DFT results

formula & space group & theory & result \\
\hline
Fr$_2$Ga$_9$K & #119 & r²SCAN & m$_h$* (ab plane) 0.18 m_0; hole effective mass along c 0.94 m_0 \\
ErIK$_2$O$_6$ & #166 & r²SCAN & m$_h$* (ab plane) 3.4 m_0 \\
K$_2$Li$_2$O$_4$Zr & #12 & r²SCAN & hole mass 4° off the a-axis 1.9 m_0; m$_h$* along b 4.9 m_0; hole eff. mass (4° from ab-plane normal) 14 m_0 \\
C14H24N6Rb2 & P-1 & r²SCAN+rVV10 & hole eff. mass (12° from ab-plane normal) 1.1 m_0; hole mass 8° off the a-axis 3.3 m_0 \\
CsLiTe$_3$Th & #63 & r²SCAN+rVV10 & hole effective mass along a 1.2 m_0; hole effective mass along c 1.8 m_0; m$_h$* along b 1.9 m_0 \\
FrLiTe$_2$Zn & #119 & r²SCAN+rVV10 & m$_h$* (ab plane) 0.61 m_0; hole effective mass along c 2.9 m_0 \\
C$_{18}$H$_{16}$FNO$_2$S$_2$ & #2 & r²SCAN+rVV10 & hole effective mass m$_h$* at 10° from the (100) normal 2.6 m_0; effective hole mass 10° away from the [011] direction 8.1 m_0 \\
YSb3Te6 & P21/m & r²SCAN+rVV10 & m$_h$* (6° from c) 0.33 m_0; m$_h$* along b 0.75 m_0; hole effective mass m$_h$* at 6° from the (100) normal 1.8 m_0 \\
SrSn$_2$Cl$_6$·5H$_2$O & #15 & r²SCAN+rVV10 & m$_h$* along [10$\bar{1}$] 3.2 m_0; m$_h$* along b 11 m_0; hole eff. mass (23° from ab-plane normal) 17 m_0 \\
MgO$_4$Ti$_2$ & #1 & r²SCAN+U & m$_h$* along b 2.2 m_0 \\
Cl$_6$CrK$_2$Tl$_2$ & #12 & r²SCAN+U+rVV10 & hole eff. mass (17° from ab-plane normal) 16 m_0 \\
Ho$_3$O$_7$Re & #20 & r²SCAN & hole effective mass along c 1.6 m_0; m$_h$* along b 4.6 m_0; hole effective mass along a 7.6 m_0 \\
GeMg$_2$S$_4$ & #121 & r²SCAN & m$_h$* (ab plane) 2.0 m_0; hole effective mass along c 5.7 m_0 \\
PbGeI4 & C2/m & r²SCAN+rVV10 & hole effective mass m$_h$* at 7° from the (100) normal 1.1 m_0; m$_h$* along b 1.1 m_0; m$_h$* (7° from c) 1.8 m_0 \\
Ba$_4$Cd$_3$Gd$_2$S$_{10}$ & #36 & r²SCAN+rVV10 & m$_h$* along b 0.61 m_0; hole effective mass along a 2.3 m_0; hole effective mass along c 29 m_0 \\
AgBr$_8$Co$_2$K$_3$ & #164 & r²SCAN+U+rVV10 & m$_h$* (ab plane) 1.2 m_0 \\
CsNpS$_5$Sc & #63 & r²SCAN+rVV10 & hole effective mass along a 0.28 m_0; hole effective mass along c 1.0 m_0; m$_h$* along b 14 m_0 \\
CaMo$_2$O$_4$ & #62 & r²SCAN+U & hole effective mass along a 9.1 m_0; m$_h$* along b 20 m_0; hole effective mass along c 34 m_0 \\
Cr$_2$FeKO$_9$ & #11 & r²SCAN+U & m$_h$* along b 1.5 m_0 \\
F$_{58}$P$_6$Pb$_3$Xe$_{11}$ & #12 & r²SCAN+rVV10 & hole effective mass along a 3.6 m_0; m$_h$* along b 5.7 m_0; effective mass of holes along c* 45 m_0 \\
Cs3In2Cl9 & R-3c & r²SCAN+rVV10 & m$_h$* (ab plane) 3.6 m_0; hole effective mass along c 3.4 m_0 \\
O$_8$P$_2$SnTi & #11 & r²SCAN+rVV10 & m$_h$* along b 2.7 m_0; hole mass 2° off the a-axis 3.2 m_0; hole eff. mass (2° from ab-plane normal) 22 m_0 \\
C$_{20}$H$_{20}$S$_4$Sn & #82 & r²SCAN+rVV10 & m$_h$* (ab plane) 21 m_0; hole effective mass along c 29 m_0 \\
CsGaGeO4 & P63 & r²SCAN & hole effective mass along c 2.5 m_0 \\
ClHgInSe & #156 & r²SCAN+rVV10 & m$_h$* (ab plane) 0.85 m_0; hole effective mass along c 1.2 m_0 \\
AuBi$_2$O$_6$Pd & #14 & r²SCAN & hole mass 10° off the a-axis 2.7 m_0; m$_h$* along b 3.9 m_0; hole eff. mass (10° from ab-plane normal) 8.6 m_0 \\
Al$_2$MgSe$_2$Te$_2$ & #5 & r²SCAN+rVV10 & hole effective mass along a 0.31 m_0; m$_h$* along b 6.0 m_0; effective mass of holes along c* 13 m_0 \\
Ba$_2$MoO$_6$Pm & #12 & r²SCAN+U & effective mass of holes along c* 3.4 m_0; m$_h$* along b 3.5 m_0; hole effective mass along a 37 m_0 \\
Ba$_2$K$_2$S$_6$U & #12 & r²SCAN+rVV10 & m$_h$* along b 1.3 m_0; hole effective mass m$_h$* at 6° from the (100) normal 2.0 m_0; m$_h$* (6° from c) 5.5 m_0 \\
K3NiF6 & I4/m & r²SCAN+U & hole effective mass along c 1.6 m_0 \\
C$_{13}$H$_{11}$Cl$_2$CuN$_3$OS & #2 & r²SCAN+rVV10 & hole effective mass along a 2.4 m_0; m$_h$* (7° from c) 32 m_0 \\
Br$_6$HfLi$_2$ & #163 & r²SCAN+rVV10 & m$_h$* (ab plane) 3.5 m_0; hole effective mass along c 0.59 m_0 \\